We ran r2SCAN+rVV10 on CaYRh in I4mm and found that its Ca 3d partial density of states at the Fermi level per eV per Ca atom is 0.27, its Y 4d partial density of states at the Fermi level per eV per Y atom is 0.51 and its Rh 4d partial density of states at the Fermi level per eV per Rh atom is 0.31.
We ran r2SCAN on AgIn in P-6m2 and found that its Ag 4d partial density of states at the Fermi level per eV per Ag atom is 0.049, its In 5s partial density of states at the Fermi level per eV per In atom is 0.12 and its In 5p partial density of states at the Fermi level per eV per In atom is 0.29.
When NdAgAs2 in P4/nmm is calculated with r2SCAN, the Nd 5d partial density of states at the Fermi level per eV per Nd atom is 0.14, the Ag 4d partial density of states at the Fermi level per eV per Ag atom is 0.049, the As 4s partial density of states at the Fermi level per eV per As atom is 0.022 and the As 4p partial density of states at the Fermi level per eV per As atom is 0.29.
When MgMn2Pd9 in P4/mmm is calculated with r2SCAN, the Mn 3d partial density of states at the Fermi level per eV per Mn atom is 0.22 and the Pd 4d partial density of states at the Fermi level per eV per Pd atom is 0.90.
We ran r2SCAN on BaPtZn3 in Cmcm and found that its Ba 5d partial density of states at the Fermi level per eV per Ba atom is 0.74, its Pt 5d partial density of states at the Fermi level per eV per Pt atom is 0.23 and its Zn 3d partial density of states at the Fermi level per eV per Zn atom is 0.007.
We ran r2SCAN on Sr4PdSn in C2/c and found that its Sr 4d partial density of states at the Fermi level per eV per Sr atom is 0.48, its Pd 4d partial density of states at the Fermi level per eV per Pd atom is 0.060, its Sn 5s partial density of states at the Fermi level per eV per Sn atom is 0.018 and its Sn 5p partial density of states at the Fermi level per eV per Sn atom is 0.40.
When Sr2Rh4ZnSn3 in P-4m2 is calculated with r2SCAN, the Sr 4d partial density of states at the Fermi level per eV per Sr atom is 0.36, the Rh 4d partial density of states at the Fermi level per eV per Rh atom is 0.43, the Zn 3d partial density of states at the Fermi level per eV per Zn atom is 0.010, the Sn 5s partial density of states at the Fermi level per eV per Sn atom is 0.051 and the Sn 5p partial density of states at the Fermi level per eV per Sn atom is 0.42.
When FeGeOTe in P4/nmm is calculated with r2SCAN, the Fe 3d partial density of states at the Fermi level per eV per Fe atom is 0.52, the Ge 4s partial density of states at the Fermi level per eV per Ge atom is 0.065, the Ge 4p partial density of states at the Fermi level per eV per Ge atom is 0.12, the O 2p partial density of states at the Fermi level per eV per O atom is 0.043, the Te 5s partial density of states at the Fermi level per eV per Te atom is 0.009 and the Te 5p partial density of states at the Fermi level per eV per Te atom is 0.20.
We ran r2SCAN on Ti2Ta4Si3C3 in C2/c and found that its Ti 3d partial density of states at the Fermi level per eV per Ti atom is 0.81, its Ta 5d partial density of states at the Fermi level per eV per Ta atom is 0.64, its Si 3p partial density of states at the Fermi level per eV per Si atom is 0.27 and its C 2p partial density of states at the Fermi level per eV per C atom is 0.065.
We ran r2SCAN on ScZr3Ni2 in Pmc21 and found that its Sc 3d partial density of states at the Fermi level per eV per Sc atom is 0.63, its Zr 4d partial density of states at the Fermi level per eV per Zr atom is 0.84 and its Ni 3d partial density of states at the Fermi level per eV per Ni atom is 0.33.
We ran r2SCAN on Ca3Ni6Zn2 in Im-3m and found that its Ca 3d partial density of states at the Fermi level per eV per Ca atom is 0.44, its Ni 3d partial density of states at the Fermi level per eV per Ni atom is 0.79 and its Zn 3d partial density of states at the Fermi level per eV per Zn atom is 0.025.
When Rh2NiGa in P4/mmm is calculated with r2SCAN, the Rh 4d partial density of states at the Fermi level per eV per Rh atom is 0.41, the Ni 3d partial density of states at the Fermi level per eV per Ni atom is 0.93, the Ga 4s partial density of states at the Fermi level per eV per Ga atom is 0.039 and the Ga 4p partial density of states at the Fermi level per eV per Ga atom is 0.073.